{"compound": "isolated Sc atom on defective free-standing ML 1T-HfS₂ (one V_S, upper S sublayer)", "system": "in its adsorbed configuration, reached from the upper face", "method": "r²SCAN+rVV10", "Bader charge of Sc [e]": 1.20, "shortest Sc-S distance [Å]": 2.45, "shortest Sc-Hf distance [Å]": 3.12}
{"compound": "4H-silicon carbide", "space_group": "P6₃mc, no. 186", "system": "Cl_C–Sc_Si complex, 4H polytype, charge -2, on the C site with 4 Si at 1.88 to 1.90 Å and the Si site with 4 C at 1.88 to 1.89 Å, atom: Sc with 3 C at 2.07 to 2.14 Å and 1 Cl at 2.31 Å, part of the defect", "method": "DFT-r2SCAN", "Bader charge of Sc (ground state) [e]": 1.70}
{"compound": "cubic scandium oxide", "space_group": "Ia3̄, no. 206", "system": "N_O–Hᵢ complex, charge 0, atom: Sc with 5 O at 2.11 to 2.14 Å, 1 N at 2.14 Å and 1 H at 2.18 Å, 2.1 Å from the defect", "method": "DFT-r2SCAN", "Bader charge of Sc (ground state) [e]": 2.03, "change in the Bader charge of Sc (from the perfect crystal) [e]": -0.04}
{"compound": "CdSe", "space_group": "P63mc", "system": "Sc on Cd's site at the I2 stacking fault on (0001), charge +1", "method": "r²SCAN (VASP)", "Bader charge of Sc (on the site nearest the fault plane) [e]": 1.8, "shortest Sc-Se distance (on the site nearest the fault plane) [Å]": 2.591, "displacement of Sc off its site (on the site nearest the fault plane) [Å]": 0.01, "Bader charge of Sc (far from the fault) [e]": 1.8, "shortest Sc-Se distance (far from the fault) [Å]": 2.594, "displacement of Sc off its site (far from the fault) [Å]": 0.02}
{"compound": "molybdenum", "space_group": "Im3̄m, no. 229", "system": "cleavage along a (100) plane doped with Sc at Mo sites, Sc coverage 2.52 atoms nm⁻² or 1 per 4 primitive 1×1 cells, no net cell charge, cleavage through a 1.58 Å interlayer gap, Sc on the relaxed free surface after separation", "method": "DFT-r2SCAN", "remark": "r2SCAN probably overstates the clean faces' magnetism", "Bader charge of Sc [e]": 1.32, "shortest Sc-Mo distance [Å]": 2.886, "height of Sc above the outermost host atom [Å]": 0.47}